MgIr6Al5 (space group Immm, #71) was studied in DFT-r2SCAN, where its unscreened plasma energy of free electrons equals 5.33 eV, its sunlight absorbed by an opaque piece equals 47 %, its daylight through a 10 nm film equals 32 % and its mean interband ε2 from 800 to 2500 nm equals 17.

Ni2Rh4Cu3 (space group C2/m, #12) was studied in DFT-r2SCAN, where its magnetisation equals 0.57 T and its spin polarisation at Fermi level equals -33 %.

MoRh4Zn3 (space group P4/mmm, #123) was studied in DFT-r2SCAN, where its unscreened plasma energy of free electrons equals 3.10 eV, its least unscreened plasma energy over polarisations equals 2.74 eV, its lowest plasmon equals 13.81 eV, its sunlight absorbed by an opaque piece equals 40 %, its daylight through a 10 nm film equals 11 % and its width of hyperbolic range equals 0.00 eV.

MgRuPt6 (space group C2/m, #12) was studied in DFT-r2SCAN, where its sizes of spin moments (with spin-orbit coupling, Ru) equals 1.49 μB, its sizes of spin moments (with spin-orbit coupling, Pt) equals 0.14 μB and its net spin moment (with spin-orbit coupling) equals 2.31 μB per formula unit.

Fe14ZnGe (space group Cmmm, #65) was studied in DFT-r2SCAN, where its states at the Fermi level per eV per atom of its element (Fe 3d) equals 0.43, its states at the Fermi level per eV per atom of its element (Zn 3d) equals 0.013, its states at the Fermi level per eV per atom of its element (Ge 4s) equals 0.046 and its states at the Fermi level per eV per atom of its element (Ge 4p) equals 0.23.

Ru3Ge7 (space group Im-3m, #229) was studied in DFT-r2SCAN, where its mean Bader basin volume (Ru) equals 16.7 Å³ and its mean Bader basin volume (Ge) equals 16.2 Å³.

CoTh2Br2 (space group C2/m, #12) was studied in r2SCAN+rVV10, where its states at Fermi level with spin-orbit coupling equals 0.55 per eV per atom.

Within DFT-r2SCAN, Ti2NbGe (space group P4/mmm) is found to have a unscreened plasma energy of free electrons of 4.18 eV, a least unscreened plasma energy over polarisations of 3.59 eV, a lowest plasmon of 18.82 eV, a sunlight absorbed by an opaque piece of 41 %, a daylight through a 10 nm film of 19 % and a width of hyperbolic range of 0.00 eV.

Ba12Pd5Au (space group C2/m, #12) was studied in r2SCAN+rVV10, where its resistivity times mean free path along worst axis equals 53.3 ×10⁻¹⁶ Ω m².

Within r2SCAN+rVV10, Fr(NH3)2NH2 (space group C222_1, #20) is found to have an electrons per atom (filled shells, N 2p) of 4.4, a band centre from the valence band top (filled shells, N 2p) of -4.57 eV, an electrons per atom (filled shells, H 1s) of 0.5 and a band centre from the valence band top (filled shells, H 1s) of -7.04 eV.

Within r2SCAN+U, Mg3FeO4 (space group P-1) is found to have a distance to the next valence band of its spin of 1.05 eV.

Within DFT-r2SCAN, CaAu2InAl (space group P4/nmm, #129) is found to have a formation energy of -0.65 eV per atom.

Within DFT-r2SCAN, Pt2SbSe3 (space group P-3m1, #164) is found to have a formation energy of -0.39 eV per atom.

BaLaTe4 (space group C2/m, #12) was studied in r2SCAN+rVV10, where its mean Bader charge (Ba) equals 1.39 e, its mean Bader charge (La) equals 1.70 e and its mean Bader charge (Te) equals -0.77 e.

Within DFT-r2SCAN, Ca2Rh2Sn (space group Immm, #71) is found to have a field gradient Vzz (Ca) of -2.73 ×10²¹ V/m², a field gradient's asymmetry (Ca) of 0.46, a quadrupole coupling size (Ca) of 2.69 MHz, a highest NQR line (Ca) of 0.564 MHz, a field gradient Vzz (Rh) of -9.48 ×10²¹ V/m² and a field gradient's asymmetry (Rh) of 0.24.

KCuFe(PO4)2 (space group P2_1/c, #14) was studied in r2SCAN+U, where its nearest neighbours (P–O) equals 1.51 Å, its nearest neighbours (Cu–O) equals 1.92 Å, its nearest neighbours (Fe–O) equals 1.95 Å and its nearest neighbours (K–O) equals 2.77 Å.

Within DFT-r2SCAN, LaMgNiGe2 (space group P4/nmm, #129) is found to have a mean interband ε2 from 800 to 2500 nm of 22.

Ni2Mn3W(PO4)6 (space group P1, #1) was studied in r2SCAN+U, where its elastic constant (C45) equals -3.9 GPa, its elastic constant (C46) equals 4.3 GPa and its elastic constant (C56) equals 6.0 GPa.

Within DFT-r2SCAN, NaNiPS4 (space group I4/mcm) is found to have a net magnetic moment of 0.00 μB per atom.

Within DFT-HSE06, Li2CaLaF8 (space group I-4, #82) is found to have a calculated gap of one spin of 10.30 eV.

Na2MnNp2S6 (space group C2/m, #12) was studied in r2SCAN shifted to the HSE06 gap, where its calculated onset above band gap equals 0.02 eV, its onset of direct absorption at 10 per μm equals 2.16 eV, its direct absorption at 589 nm equals 2.4 per μm and its efficiency of an ideal solar cell 0.5 μm thick by direct absorption equals 20.6 %.

Within r2SCAN + spin-orbit coupling, C9H18B10 (space group P-1) is found to have a valence spin splitting of 0.00 meV, a valence spin splitting coefficient α of 0.00 eV Å, a conduction spin splitting of 0.00 meV and a conduction spin splitting coefficient α of 0.00 eV Å.

Ti2ZnIn (space group I4/mmm, #139) was studied in DFT-r2SCAN, where its formation energy equals -0.28 eV per atom.

ScPuCl5 (space group C2/c, #15) was studied in r2SCAN+rVV10, where its volume equals 26.5 Å³ per atom.